Simulation summary

At the PBEsol level, a Hf3Ge2(101) slab (space group No. 127) (t_film = 6.5 Å) shows a WF of 3.77 eV. At the HSE06 level, a Ba2PtPdGa6(11-20) slab (space group No. 166) (t_film = 9.8 Å) (remark: doubtful: the cells may differ in a second way, such as a distortion that only some of them made, so their differences needn't come from the stated change) shows a WF of 3.83 eV. At the PBEsol level, the (100) surface of CuGaAl (space group P4/nmm) (22.4 Å film) shows a WF of 4.56 eV. According to PBEsol, the (110) surface of Au4Ag3Al (space group P4/mmm) (4.2 Å film) has a WF of 4.80 eV. According to HSE06, the (100) surface of W3MoC4 (space group Imm2) (4.3 Å film) has a WF of 4.50 eV. According to LDA, a Ba2SrTaO6(010) slab (space group No. 12) (t_film = 12.1 Å) has a WF of 5.18 eV. According to r2SCAN, a CoPt4Zn(110) slab (space group No. 123) (t_film = 5.8 Å) has a WF of 5.28 eV. At the r²SCAN+D3(BJ) level, a sheet of PtPdTe3S (space group P3m1) (2 layers) (remark: doubtful) shows a WF of 4.54 eV. According to optB88-vdW, a ZrNbCAs(11-20) slab (space group No. 164) (t_film = 6.7 Å) (remark: doubtful: the differences between the cells may be largely numerical noise or rounding) has a WF of 4.18 eV. According to MVS, a (100) surface slab of Pt2AgZn2 (approximately 7 Å thick, indexed in the unit cell of the ordered structure) has a WF of 4.47 eV. According to LDA, a (001) film of Ca2PtAs2 (about 10 Å thick (on the ordered crystal's own axes)) has a WF of 4.46 eV. According to r2SCAN, a V5Cr(10-10) slab (space group No. 194) (t_film = 12.8 Å) has a WF of 4.25 eV. At the GAM level, the (100) surface of BaNiO2 (space group Cmcm) (14.1 Å film) shows a WF of 3.08 eV. At the r2SCAN level, the (10-10) surface of YbCuBi (space group P63mc) (7.9 Å film) shows a WF of 3.95 eV. At the r²SCAN+SOC level, a Zr3Ir2RhAl3(10-10) slab (space group No. 189) (t_film = 6.1 Å) shows a WF of 3.61 eV. At the r²SCAN+SOC level, a HfZr3Nb(010) slab (space group No. 2) (t_film = 14.0 Å) shows a WF of 3.75 eV. At the r²SCAN+SOC level, a BaPt2GeBi(010) slab (space group No. 11) (t_film = 9.3 Å) shows a WF of 3.48 eV. According to r²SCAN+D3(BJ), a 2D sheet of Ni2PTe2 (space group No. 194) (1 ML) (remark: doubtful) has a WF of 4.40 eV. At the PBEsol level, a Zr2Sn(10-10) slab (space group No. 194) (t_film = 8.7 Å) shows a WF of 4.00 eV. At the MS-PBEl level, an YAg2In(110) slab (space group No. 225) (t_film = 4.9 Å) shows a WF of 3.64 eV. According to HSE06, an YPt2Al(11-20) slab (space group No. 166) (t_film = 6.5 Å) has a WF of 4.07 eV. According to optB88-vdW, a (110) surface slab of Sr2Cu (thickness of about 8 Å, with substitution of the outermost Cu by Au) has a WF of 2.69 eV. At the r2SCAN level, a substitutional Sb impurity at the Nb site (Sb_{Nb}) in a sheet of HfNb2Se6 (1 of 6 replaced) shows a WF of 5.35 eV. At the SCAN+rVV10 level, a Mn2Fe3Ni2(100) slab (space group No. 12) (t_film = 14.8 Å) (remark: not the ground state; doubtful) shows a WF of 4.60 eV.